Calculated properties

PBE0-D3(BJ)//ωB97X-D3(BJ) predicts that the gas-phase reaction Hf(CH3O)(MeCp)2(CH3) + B(OH)(OSiH3)2 → Hf(OB(OSiH3)2)(CH3O)(MeCp)2 + CH4 (second reactant: a molecular model of boron's hydroxyl; surface modeled: silica) (remark: not checked against measurements) has an enthalpy change of the reaction at 298 K of -176.9 kJ mol⁻¹.
PW6B95-D3(BJ)//ωB97X-D3(BJ) gives the homogeneous gas-phase protolytic reaction between Ru(CH3O)F4 and CH3OH producing Ru(CH3O)2F3 and HF (remark: the same calculation in ωB97M-V missed its lab check on transition metals' reaction enthalpies; a ground state's spin is unsure) an enthalpy change of the reaction at 298 K of -24.5 kJ mol⁻¹.
ωB97M-V//ωB97X-D3(BJ) gives the gas-phase addition pathway from VOCl3 + Si2H6 to V(SiH3O)(SiH3)Cl3 (remark: not checked against measurements; a species has a lower, rearranged form) an enthalpy change of the reaction at 298 K of -47.0 kJ mol⁻¹, a Gibbs free energy change for the reaction at 100 °C and 1 bar of 5.5 kJ mol⁻¹, a Gibbs free energy change for the reaction at 200 °C and 1 bar of 20.8 kJ mol⁻¹, a Gibbs free energy change for the reaction at 300 °C and 1 bar of 36.1 kJ mol⁻¹ and a Gibbs free energy change for the reaction at 400 °C and 1 bar of 51.5 kJ mol⁻¹.
r²SCAN-D4//ωB97X-D3(BJ) predicts that the insertion channel of the gas-phase GeH2 + SiH(CH3)3 reaction leading to CH3GeH2SiH(CH3)CH3 has an enthalpy change of the reaction at 298 K of -169.4 kJ mol⁻¹.
PW6B95-D3(BJ)//ωB97X-D3(BJ) predicts that the metathesis reaction ScCl3 + BBr3 → ScBrCl2 + BBr2Cl in the gas phase (remark: not checked against measurements) has an enthalpy change of the reaction at 298 K of -12.2 kJ mol⁻¹.
PBE0-D3(BJ)//ωB97X-D3(BJ) predicts that the homogeneous gas-phase protolytic reaction between B(CH3)2(OH) and H2O producing B(CH3)(OH)2 and CH4 has an enthalpy change of the reaction at 298 K of -127.1 kJ mol⁻¹.
ωB97M-V//ωB97X-D3(BJ) predicts that the homogeneous gas-phase protolytic reaction between SnH3(CH3) and H2 producing SnH4 and CH4 has an enthalpy change of the reaction at 298 K of -36.4 kJ mol⁻¹, a Gibbs free energy change for the reaction at 100 °C and 1 bar of -36.6 kJ mol⁻¹, a Gibbs free energy change for the reaction at 200 °C and 1 bar of -36.2 kJ mol⁻¹, a Gibbs free energy change for the reaction at 300 °C and 1 bar of -35.4 kJ mol⁻¹ and a Gibbs free energy change for the reaction at 400 °C and 1 bar of -34.3 kJ mol⁻¹.
PW6B95-D3(BJ)//ωB97X-D3(BJ) gives the ligand-exchange channel of the gas-phase MoBr4 + SiH3N(CH3)2 reaction leading to Mo(N(CH3)2)Br3 + SiH3Br (remark: not checked against measurements) an enthalpy change of the reaction at 298 K of -17.9 kJ mol⁻¹.
ωB97M-V//ωB97X-D3(BJ) gives the gas-phase reaction CoCp2 + Si(NH2)4 → Co(NH2)Cp + Si(NH2)3(cyclo[CHCHCHCHCH]) (second reactant: a molecular model of an amino group; surface modeled: silicon nitride) (remark: not checked against measurements) an enthalpy change of the reaction at 298 K of 169.2 kJ mol⁻¹, a Gibbs free energy change for the reaction at 100 °C and 1 bar of 144.8 kJ mol⁻¹, a Gibbs free energy change for the reaction at 200 °C and 1 bar of 138.3 kJ mol⁻¹, a Gibbs free energy change for the reaction at 300 °C and 1 bar of 131.8 kJ mol⁻¹ and a Gibbs free energy change for the reaction at 400 °C and 1 bar of 125.3 kJ mol⁻¹.
PW6B95-D3(BJ)//ωB97X-D3(BJ) predicts that the gas-phase protolysis MoO(CH3O)2Cl2 + CH3OH → MoO(CH3O)3Cl + HCl (remark: the same calculation in ωB97M-V missed its lab check on transition metals' reaction enthalpies) has an enthalpy change of the reaction at 298 K of 20.1 kJ mol⁻¹.
ωB97M-V//ωB97X-D3(BJ) predicts that the homogeneous gas-phase protolytic reaction between Pt(CH3)(NH2)(CO)2 and NH3 producing Pt(NH2)2(CO)2 and CH4 (remark: this method missed its lab check on transition metals' reaction enthalpies) has an enthalpy change of the reaction at 298 K of 6.7 kJ mol⁻¹, a Gibbs free energy change for the reaction at 100 °C and 1 bar of 13.9 kJ mol⁻¹, a Gibbs free energy change for the reaction at 200 °C and 1 bar of 15.5 kJ mol⁻¹, a Gibbs free energy change for the reaction at 300 °C and 1 bar of 17.1 kJ mol⁻¹ and a Gibbs free energy change for the reaction at 400 °C and 1 bar of 18.7 kJ mol⁻¹.
CCSD(T)//ωB97X-D3(BJ) gives the gas-phase ligand exchange TaH(CH3)3Cl + BH3 → TaH2(CH3)3 + BH2Cl (remark: not checked against measurements) an enthalpy change of the reaction at 298 K of 86.4 kJ mol⁻¹.
PBE0-D3(BJ)//ωB97X-D3(BJ) gives the gas-phase reaction Ru(acac)2(CO) + C6H5OH → RuH(OC6H5)(acac)2(CO) (second reactant: a molecular model of a phenolic hydroxyl; surface modeled: an oxidised carbon mask, or a resist; acac: acetylacetonate) (remark: not checked against measurements; a species has a lower, rearranged form; the path may end in a higher isomer of the product; a species is a high-lying triplet, not what would really form) an enthalpy change of the reaction at 298 K of 186.9 kJ mol⁻¹.
PBE0-D3(BJ)//ωB97X-D3(BJ) predicts that the gas-phase addition pathway from OsO4 + H2S to OsO3(OH)(SH) (remark: not checked against measurements) has an enthalpy change of the reaction at 298 K of 42.3 kJ mol⁻¹.
PW6B95-D3(BJ)//ωB97X-D3(BJ) predicts that the metathesis reaction WH3F3 + BH3 → WH4F2 + BH2F in the gas phase (remark: not checked against measurements) has an enthalpy change of the reaction at 298 K of -33.3 kJ mol⁻¹.
ωB97M-V//ωB97X-D3(BJ) predicts that the gas-phase formation of Hf(SiCl3)F3 and SiCl3F from HfF4 and Si2Cl6 by silylation (remark: not checked against measurements; an atom bridges the metal and another atom in the product) has an enthalpy change of the reaction at 298 K of 68.7 kJ mol⁻¹, a Gibbs free energy change for the reaction at 100 °C and 1 bar of 59.2 kJ mol⁻¹, a Gibbs free energy change for the reaction at 200 °C and 1 bar of 56.5 kJ mol⁻¹, a Gibbs free energy change for the reaction at 300 °C and 1 bar of 53.9 kJ mol⁻¹ and a Gibbs free energy change for the reaction at 400 °C and 1 bar of 51.2 kJ mol⁻¹.